Simulation summary

formula	system	functional	remark	result
Al₂O₃-on-GaN heterostructure with (0001) substrate orientation	Ga vacancy (charge -3; 3.4 Å into the GaN from the interface at the Ga face (0001) of GaN; nearest its centre are N at 2.1 Å, N at 2.2 Å and N at 2.2 Å) in a stack	PBEsol on HSE06 geometries	atoms' shifts narrowly missed their lab check; one small model of the interface; the glass has partly ordered; includes a wider rearrangement of the stack	initial-state Ga 2p core-level binding-energy shift from the defect, 3-atom mean at 3.2 Å from the defect's centre, sort ranked 3rd highest in value of 3 there -1.27 eV; initial-state ΔBE of Ga 2p induced by the defect, mean of 2 atoms at 3.2 Å from the defect's centre, the 2nd most positive of 3 sorts at that distance -1.21 eV; defect-induced Ga 2p BE shift without final-state effects (one atom 3.2 Å from the defect center, maximum signed value of the 3 site types there) -1.10 eV; change in initial-state N 1s binding energy caused by the defect at one atom 3.3 Å from its centre -1.02 eV
amorphous In-Ga-Zn oxide (In:Ga:Zn = 1:3:2)	Zn atom (neighbours O at 1.91, 2.01 and 2.05 Å; H at 1.64 Å; nearest metal Ga at 3.00 Å; 1.64 Å from the defect) at an O vacancy with one H 2.1 Å away (charge -1; as H on metal; the missing O was bonded to 1 In, 1 Ga and 1 Zn; the metals nearest to the vacant site are Zn at 1.5 Å, Ga at 1.6 Å, In at 2.4 Å, Ga at 3.1 Å and Zn at 3.3 Å)	DFT (r2SCAN)	not checked against measurements; a learned potential made the glass; the structure isn't a minimum in HSE06; metals trap two of the electrons, and in HSE06 such forms are almost never as stable as charge +1; without the cell's charged background, about 0.2 eV higher per unit of positive charge; with the core hole its sign may differ	initial-state Zn 1s core-level shift (CLS) from the mean Zn binding energy in the defect-free film 0.09 eV; initial-state chemical shift of the Zn 1s XPS binding energy from the same atom's defect-free value 0.20 eV
dried amorphous SiO2, with strained, exposed Si and 1.4 free OH per nm²	C atom (bonded to 2 H, N and C; one of 4 alike) of intact adsorbed Zr(NEtMe)4, coverage 0.69 per nm²	r2SCAN+rVV10	one small patch, and a learned potential made the glass; the surface is metastable, as it has a lower form; at best metastable, as a reacted form is lower	interatomic distance between bonded C and H atoms 1.10 angstrom; interatomic distance between bonded C and N atoms 1.45 angstrom; length of the C–C bond 1.51 angstrom; vertical position with respect to the top non-H surface atom prior to adsorption 2.4 angstrom
Ge-site-doped SiGe (F-43m) with 7.3×10²⁰ Mg atoms per cm³ (3.12% of that sublattice)	ordered alloy, neutral dopants in a periodic supercell, undoped r2SCAN lattice parameters, without SOC	TASK on r2SCAN geometries	not checked against measurements; its carriers are neither clearly free nor bound; the valence band edge is ill-defined	ΔE on doping, lowest split VBM level (minority spin) -0.550 eV; spectral weight of the lowest minority-spin level formed by the splitting of the top of the valence band 29 %; shift of the second-lowest minority-spin VBM-derived level upon doping 0.393 eV; spectral weight of the second-lowest minority-spin level derived from the valence-band edge 68 %